Calculated properties

the reaction Mo(EtCp)2* + O* → Mo(cyclo[C(CHCH3)CHCHCHCH])(EtCp)* + OH* on Mo(110) by harmonic transition-state theory on RPBE//rev-vdW-DF2 (remark: the barrier may be too low, as DFT didn't follow the whole path) -> log10 of the forward rate coefficient in s⁻¹ per surface site at 200 °C, for unit coverages of the reactants -10.6, log10 of the forward rate coefficient in s⁻¹ per surface site at 300 °C, for unit coverages of the reactants -6.6, log10 of the forward rate coefficient in s⁻¹ per surface site at 400 °C, for unit coverages of the reactants -3.8, log10(k_rev/s⁻¹) at 300 °C, per site at unit coverages -1.5
amorphous oxide with a metal composition of In:Ga:Zn = 4:2:3, In atom (bonded to 5 O at 2.09 to 2.19 Å), defect-free, melt-quenched sample 3 by DFT (r2SCAN) (remark: such values missed their lab check, which had only other elements; a learned potential made the glass) -> ¹¹⁵In quadrupolar coupling constant C_Q 124 MHz, quadrupolar asymmetry parameter ηQ 0.85
gaseous Fe(chd)(CO)2, name: dicarbonyl(1,3-cyclohexadiene)iron by binary-encounter-Bethe (BEB) theory on Hartree-Fock orbitals with an ωB97M-V threshold (remark: not checked against measurements; its ionization threshold is unsure; Hartree-Fock's electronic state may differ from DFT's; a ground state's spin is unsure) -> peak total electron-impact ionisation cross-section 21.5 Å², electron ionization (EI) cross-section peak energy 87 eV
amorphous Ga-Zn-O with Ga:Zn = 1:5, Ga atom (neighbours O at 1.83, 1.86, 1.86 and 1.89 Å; nearest metal Zn at 2.91 Å; 5.05 Å from the defect) at an O vacancy (charge +1; the missing O was bonded to 4 Zn; nearest metals Zn at 1.8 Å, Zn at 2.3 Å, Zn at 2.5 Å, Zn at 2.7 Å and Zn at 3.1 Å) by HSE06 on r2SCAN geometries (remark: a learned potential made the glass; it may ionize in a larger cell; this form is never the stable one in HSE06) -> integrated s spin density within the atom's PAW sphere 0.004 electrons, p-orbital spin population in the atom's PAW sphere 0.004 electrons, d-projected spin population within the atomic PAW sphere 0.001 electrons
PH3⁺ + AuCl + 2e⁻ fragmentation channel of gas-phase AuCl(PH3) under electron impact by PBE0-D3(BJ)//ωB97X-D3(BJ) (remark: not checked against measurements) -> thermochemical threshold Eth(0 K) 12.16 eV
the second transition state in the aqueous cleavage of the Si-O bond of Si(CH3)2F-OSiH3 (a cluster model of a low-k organosilicate) by H3PO4, 3 further explicit waters, etchant at 1 mol/L, associative path; at this point: Si-O breaks and 3 H transfers by B3LYP-D4/C-PCM -> Si-O bond distance (bond to the leaving group) 1.986 Å, imaginary-mode frequency νi (magnitude) 723 cm-1
amorphous Si3N4 with 4.3×10¹⁴ cm⁻² NH2 and 4.3×10¹⁴ cm⁻² NH, (dimethylamino)trimethylsilane adsorbed, 1.16 nm² supercell, gas pressure 10 Pa by transition-state theory on ωB97M-V//r2SCAN+rVV10 (remark: not checked against measurements; one patch of a glass that a learned potential made; the slab has a lower form) -> log₁₀ of the equilibrium fractional surface coverage of the undissociated molecule at 250 °C, reactions excluded -7.0
amorphous In-Ga-Zn oxide (In:Ga:Zn = 5:1:6), O atom (bonded to 4 Zn; 3.14 Å from the defect) at an O vacancy holding two H (charge +2; as one H on metal and a hydroxyl; the missing O was bonded to 2 In and 1 Ga; nearest metals Ga at 1.7 Å, In at 2.1 Å, Zn at 3.2 Å, In at 3.3 Å and Zn at 3.4 Å) by DFT (r2SCAN) (remark: not checked against measurements; a learned potential made the glass; without the cell's charged background, about 0.2 eV higher per unit of positive charge; with the core hole its sign may differ) -> initial-state ΔBE(O 1s) vs. the O mean in the defect-free film 0.05 eV, defect-induced initial-state shift in the O 1s binding energy of the same atom -0.04 eV
amorphous In-Ga-Zn oxide (In:Ga:Zn = 5:1:3), O atom (bonded to 2 In, 1 Ga and 1 Zn; 2.47 Å from the defect) at an O vacancy (charge 0; the missing O was bonded to 1 Ga and 2 Zn; nearest metals Ga at 1.6 Å, Zn at 1.7 Å, Zn at 1.7 Å, Zn at 3.0 Å and Zn at 3.2 Å) by LAK on r2SCAN geometries (remark: such values missed their lab check; a learned potential made the glass) -> C_Q (e²qQ/h) of ¹⁷O -2.52 MHz
otherwise H-covered Si(110), reaction SbH3(g) → SbH2* + H* (dissociative adsorption) at two bonded surface atoms (bare Si and bare Si), 1.25 nm² cell by HSE06-D3(BJ)//r2SCAN+rVV10 with a CCSD(T) cluster correction (remark: not checked against measurements) -> adsorption energy before reaction, E(adsorbed) − E(separated) -0.53 eV, overall reaction energy, from the separated reactants to the product -2.88 eV
magnesium- and hafnium-codoped wurtzite Al0.67Sc0.33N, with 2.08% and 2.08% of cation sites occupied, respectively, cell relaxed to zero stress, single Al30Sc16HfMgN48 SQS, all units switched together via the layered hexagonal phase by DFT-PBEsol (remark: the same calculation in r2SCAN+rVV10 missed its lab check; real films switch at far lower fields) -> intrinsic coercive field from the maximum slope of the switching path, forward 7.6 MV/cm, theoretical intrinsic coercivity from the steepest slope of the polarization-reversal path, backward 6.8 MV/cm
baddeleyite-type HfO2, phosphorus dopant on a hafnium site (P_Hf), N↑ − N↓ equivalent to 0 μB at q = +1 and 1 μB at q = 0, higher-lying local minimum at q = +1 by HISS (remark: one charge is never the lowest (negative U); such values missed their lab check) -> vertical photoionization energy for electron emission from charge state 0 5.92 eV